1. Sr<sub>2</sub>Ca<sub>5</sub>Sn<sub>3</sub>N<sub>2</sub> [Cmmm]: r²SCAN Fermi-level DOS projected onto Sr 4d orbitals (per eV per Sr atom) 0.073, Fermi-level DOS projected onto Ca 3d orbitals (per eV per Ca atom) 0.073, Fermi-level DOS projected onto Sn 5s orbitals (per eV per Sn atom) 0.045, Fermi-level DOS projected onto Sn 5p orbitals (per eV per Sn atom) 0.30, Fermi-level DOS projected onto N 2p orbitals (per eV per N atom) 0.034
2. Ti<sub>4</sub>AlGe<sub>6</sub>Si [I-4m2]: r²SCAN Fermi-level DOS projected onto Ti 3d orbitals (per eV per Ti atom) 0.50, Fermi-level DOS projected onto Al 3p orbitals (per eV per Al atom) 0.059, Fermi-level DOS projected onto Ge 4s orbitals (per eV per Ge atom) 0.004, Fermi-level DOS projected onto Ge 4p orbitals (per eV per Ge atom) 0.066, Fermi-level DOS projected onto Si 3p orbitals (per eV per Si atom) 0.094